Ag2CdI4 (P-42m)
functional: PET-MAD-S 1.6 (machine-learned potential)
Voigt–Reuss–Hill shear modulus: 4.86 GPa
Young's modulus (Voigt–Reuss–Hill average): 13.22 GPa
second-order elastic constant C11: 19.17 GPa
second-order elastic constant C12: 12.79 GPa
second-order elastic constant C13: 14.65 GPa
second-order elastic constant C33: 19.40 GPa

Ge5Pb (P-4m2)
functional: PET-OMAD-S (machine-learned potential)
Voigt–Reuss–Hill shear modulus: 25.92 GPa
Young's modulus (Voigt–Reuss–Hill average): 66.91 GPa
second-order elastic constant C11: 91.99 GPa
second-order elastic constant C12: 26.23 GPa
second-order elastic constant C13: 41.25 GPa
second-order elastic constant C33: 77.96 GPa

BaO6Sc2Sn (R3)
functional: DFT (PBEsol)
Voigt–Reuss–Hill shear modulus: 64.83 GPa
Young's modulus (Voigt–Reuss–Hill average): 168.6 GPa
second-order elastic constant C11: 256.7 GPa
second-order elastic constant C12: 103.8 GPa
second-order elastic constant C13: 85.97 GPa

WMo5N3 (P3m1)
functional: MACE-MPA-0 (machine-learned potential)
Voigt–Reuss–Hill shear modulus: 77.90 GPa
Young's modulus (Voigt–Reuss–Hill average): 216.5 GPa
second-order elastic constant C11: 414.9 GPa
second-order elastic constant C12: 251.2 GPa
second-order elastic constant C13: 282.9 GPa
second-order elastic constant C33: 518.5 GPa

AuCuGa4La6 (I4/mmm)
functional: PET-OMat-S (machine-learned potential)
Voigt–Reuss–Hill shear modulus: 22.34 GPa
Young's modulus (Voigt–Reuss–Hill average): 58.74 GPa
ω_max(Γ) of the simulation cell: 159.3 cm⁻¹
enthalpy of mixing ΔH_mix from the P4/mmm end members La3AuGa2 and La3CuGa2: 1.699 meV atom⁻¹
Poisson's ratio (Hill): 0.314
polycrystalline longitudinal sound velocity: 3.396 km s⁻¹

Cl4I2KNa (P-1)
functional: PET-MAD-S 1.6 (machine-learned potential)
Voigt–Reuss–Hill shear modulus: 4.88 GPa
Young's modulus (Voigt–Reuss–Hill average): 12.84 GPa
ω_max(Γ) of the simulation cell: 263.8 cm⁻¹
Poisson's ratio (Hill): 0.315
polycrystalline longitudinal sound velocity: 2.544 km s⁻¹
S-wave velocity of the polycrystalline material: 1.323 km s⁻¹

HfTi2SiC4 (P3m1)
functional: DFT (PBEsol)
Voigt–Reuss–Hill shear modulus: 56.39 GPa
Young's modulus (Voigt–Reuss–Hill average): 152.5 GPa
second-order elastic constant C11: 273.5 GPa
second-order elastic constant C12: 133.7 GPa
second-order elastic constant C13: 134.2 GPa

AsAuPb (R3m)
functional: PET-MAD-S 1.6+D3(BJ) (machine-learned potential)
Voigt–Reuss–Hill shear modulus: 13.27 GPa
Young's modulus (Voigt–Reuss–Hill average): 36.10 GPa
second-order elastic constant C11: 49.41 GPa
second-order elastic constant C12: 20.29 GPa
second-order elastic constant C13: 32.23 GPa
second-order elastic constant C33: 193.3 GPa

AgF6SnTl (P312)
functional: SevenNet-l3i5 (machine-learned potential)
Voigt–Reuss–Hill shear modulus: 6.43 GPa
Young's modulus (Voigt–Reuss–Hill average): 17.55 GPa
second-order elastic constant C11: 41.38 GPa
second-order elastic constant C12: 30.47 GPa
second-order elastic constant C13: 16.12 GPa
second-order elastic constant C33: 18.58 GPa

As2In5P2Sb (I-4m2)
functional: DFT (PBEsol)
Voigt–Reuss–Hill shear modulus: 26.26 GPa
Young's modulus (Voigt–Reuss–Hill average): 68.17 GPa
second-order elastic constant C11: 96.91 GPa
second-order elastic constant C12: 28.17 GPa
second-order elastic constant C13: 44.52 GPa
second-order elastic constant C33: 77.89 GPa

Ag3Mg2Y (P4/mmm)
functional: PET-MAD-S 1.6 (machine-learned potential)
Voigt–Reuss–Hill shear modulus: 25.57 GPa
Young's modulus (Voigt–Reuss–Hill average): 67.41 GPa
second-order elastic constant C11: 72.87 GPa
second-order elastic constant C12: 55.03 GPa
second-order elastic constant C13: 52.15 GPa
second-order elastic constant C33: 95.48 GPa

K4SeSO6 (P3m1)
functional: SevenNet-0 (machine-learned potential)
Voigt–Reuss–Hill shear modulus: 5.21 GPa
Young's modulus (Voigt–Reuss–Hill average): 14.61 GPa
ω_max(Γ) of the simulation cell: 895.0 cm⁻¹
Poisson's ratio (Hill): 0.401
polycrystalline longitudinal sound velocity: 3.509 km s⁻¹
S-wave velocity of the polycrystalline material: 1.424 km s⁻¹

NiPSe (Pmn21)
functional: MACE-MPA-0 (machine-learned potential)
Voigt–Reuss–Hill shear modulus: 55.13 GPa
Young's modulus (Voigt–Reuss–Hill average): 140.7 GPa
Poisson's ratio (Hill): 0.276
polycrystalline longitudinal sound velocity: 5.505 km s⁻¹
S-wave velocity of the polycrystalline material: 3.061 km s⁻¹
Debye temperature from elastic constants: 403.9 K

Fe5Mo (C2/m)
functional: PET-OMat-S (machine-learned potential)
Voigt–Reuss–Hill shear modulus: 78.82 GPa
Young's modulus (Voigt–Reuss–Hill average): 205.2 GPa
Poisson's ratio (Hill): 0.301
polycrystalline longitudinal sound velocity: 5.698 km s⁻¹
S-wave velocity of the polycrystalline material: 3.037 km s⁻¹
Debye temperature from elastic constants: 439.4 K

TiCu2 (P6/mmm)
functional: EAM (force field)
Voigt–Reuss–Hill shear modulus: 43.30 GPa
Young's modulus (Voigt–Reuss–Hill average): 114.0 GPa
second-order elastic constant C11: 190.5 GPa
second-order elastic constant C12: 78.84 GPa
second-order elastic constant C13: 47.98 GPa
second-order elastic constant C33: 200.4 GPa

In4AsP2Te (Cmmm)
functional: MACE-MPA-0 (machine-learned potential)
Voigt–Reuss–Hill shear modulus: 31.22 GPa
Young's modulus (Voigt–Reuss–Hill average): 80.60 GPa
Poisson's ratio (Hill): 0.291
polycrystalline longitudinal sound velocity: 4.099 km s⁻¹
S-wave velocity of the polycrystalline material: 2.226 km s⁻¹
Debye temperature from elastic constants: 256.9 K

RbInO2 (R-3m)
functional: BEEF-vdW
Voigt–Reuss–Hill shear modulus: 42.84 GPa
Young's modulus (Voigt–Reuss–Hill average): 109.0 GPa
second-order elastic constant C11: 151.4 GPa
second-order elastic constant C12: 62.44 GPa
second-order elastic constant C13: 34.97 GPa

MgHgS2 (P3m1)
functional: PET-OMAD-S (machine-learned potential)
Voigt–Reuss–Hill shear modulus: 14.40 GPa
Young's modulus (Voigt–Reuss–Hill average): 39.84 GPa
second-order elastic constant C11: 78.40 GPa
second-order elastic constant C12: 51.55 GPa
second-order elastic constant C13: 42.58 GPa
second-order elastic constant C33: 82.16 GPa

Ba3O6Sc2 (I4/mmm)
functional: PET-MAD-S 1.6 (machine-learned potential)
Voigt–Reuss–Hill shear modulus: 49.09 GPa
Young's modulus (Voigt–Reuss–Hill average): 126.0 GPa
second-order elastic constant C11: 150.4 GPa
second-order elastic constant C12: 87.89 GPa
second-order elastic constant C13: 58.21 GPa
second-order elastic constant C33: 164.3 GPa

LiNa2O3 (Cm)
functional: MACE-MPA-0 (machine-learned potential)
Voigt–Reuss–Hill shear modulus: 6.21 GPa
Young's modulus (Voigt–Reuss–Hill average): 17.81 GPa
ω_max(Γ) of the simulation cell: 868.3 cm⁻¹
Poisson's ratio (Hill): 0.434
polycrystalline longitudinal sound velocity: 5.037 km s⁻¹
S-wave velocity of the polycrystalline material: 1.719 km s⁻¹

beta-tin(IV) nitride
functional: PET-MAD-S 1.6 (machine-learned potential)
Voigt–Reuss–Hill shear modulus: 33.82 GPa
Young's modulus (Voigt–Reuss–Hill average): 92.52 GPa
second-order elastic constant C11: 151.3 GPa
second-order elastic constant C12: 106.4 GPa
second-order elastic constant C13: 71.86 GPa
second-order elastic constant C33: 256.8 GPa
measured: Sn3N4 (γ, spinel, Fd-3m): shear modulus = 64 GPa (nanoindentation)

BeHg2MgTe4 (P-4m2)
functional: PET-OMat-S (machine-learned potential)
Voigt–Reuss–Hill shear modulus: 16.32 GPa
Young's modulus (Voigt–Reuss–Hill average): 42.91 GPa
second-order elastic constant C11: 62.25 GPa
second-order elastic constant C12: 20.00 GPa
second-order elastic constant C13: 32.10 GPa
second-order elastic constant C33: 54.51 GPa

SrZn2F6 (C2/m)
functional: SevenNet-l3i5+D3(BJ) (machine-learned potential)
Voigt–Reuss–Hill shear modulus: 21.83 GPa
Young's modulus (Voigt–Reuss–Hill average): 58.45 GPa
Poisson's ratio (Hill): 0.339
polycrystalline longitudinal sound velocity: 4.692 km s⁻¹
S-wave velocity of the polycrystalline material: 2.316 km s⁻¹
Debye temperature from elastic constants: 313.4 K

As2Ba2CuNi (P-6m2)
functional: PET-OMat-S (machine-learned potential)
Voigt–Reuss–Hill shear modulus: 29.30 GPa
Young's modulus (Voigt–Reuss–Hill average): 74.73 GPa
second-order elastic constant C11: 101.0 GPa
second-order elastic constant C12: 42.53 GPa
second-order elastic constant C13: 30.68 GPa
second-order elastic constant C33: 91.32 GPa

BeCd2SeTe2 (P3m1)
functional: PET-OMAD-S (machine-learned potential)
Voigt–Reuss–Hill shear modulus: 13.22 GPa
Young's modulus (Voigt–Reuss–Hill average): 36.17 GPa
second-order elastic constant C11: 55.65 GPa
second-order elastic constant C12: 37.26 GPa
second-order elastic constant C13: 34.50 GPa
second-order elastic constant C33: 100.0 GPa

Mo3N4V3 (P4mm)
functional: PET-OMat-S (machine-learned potential)
Voigt–Reuss–Hill shear modulus: 118.6 GPa
Young's modulus (Voigt–Reuss–Hill average): 311.6 GPa
second-order elastic constant C11: 454.2 GPa
second-order elastic constant C12: 243.1 GPa
second-order elastic constant C13: 163.3 GPa
second-order elastic constant C33: 460.9 GPa

Sc2GeS (R-3m)
functional: PET-MAD-S 1.6 (machine-learned potential)
Voigt–Reuss–Hill shear modulus: 48.91 GPa
Young's modulus (Voigt–Reuss–Hill average): 122.0 GPa
second-order elastic constant C11: 135.1 GPa
second-order elastic constant C12: 37.44 GPa
second-order elastic constant C13: 62.93 GPa
second-order elastic constant C33: 127.6 GPa

Cd2MgS2Te (P3m1)
functional: DFT (PBEsol)
Voigt–Reuss–Hill shear modulus: 15.58 GPa
Young's modulus (Voigt–Reuss–Hill average): 42.38 GPa
second-order elastic constant C11: 77.68 GPa
second-order elastic constant C12: 39.40 GPa
second-order elastic constant C13: 34.71 GPa
second-order elastic constant C33: 81.90 GPa

HfGeS (P4/nmm)
functional: PET-OMAD-S (machine-learned potential)
Voigt–Reuss–Hill shear modulus: 75.19 GPa
Young's modulus (Voigt–Reuss–Hill average): 189.5 GPa
second-order elastic constant C11: 214.7 GPa
second-order elastic constant C12: 106.4 GPa
second-order elastic constant C13: 72.91 GPa
second-order elastic constant C33: 251.9 GPa

C6HfSi2Ti3 (P3m1)
functional: PET-MAD-S 1.6+D3(BJ) (machine-learned potential)
Voigt–Reuss–Hill shear modulus: 71.99 GPa
Young's modulus (Voigt–Reuss–Hill average): 189.1 GPa
second-order elastic constant C11: 300.2 GPa
second-order elastic constant C12: 106.7 GPa
second-order elastic constant C13: 99.76 GPa
second-order elastic constant C33: 309.5 GPa

MgZrPd2 (P4/mmm)
functional: SevenNet-l3i5 (machine-learned potential)
Voigt–Reuss–Hill shear modulus: 15.04 GPa
Young's modulus (Voigt–Reuss–Hill average): 42.91 GPa
second-order elastic constant C11: 96.66 GPa
second-order elastic constant C12: 90.52 GPa
second-order elastic constant C13: 107.5 GPa
second-order elastic constant C33: 153.8 GPa

Co2In3Ni (P4/mmm)
functional: HSE12s
remark: doubtful
Voigt–Reuss–Hill shear modulus: 42.15 GPa
Young's modulus (Voigt–Reuss–Hill average): 109.9 GPa
second-order elastic constant C11: 136.3 GPa
second-order elastic constant C12: 71.06 GPa
second-order elastic constant C13: 73.80 GPa
second-order elastic constant C33: 128.2 GPa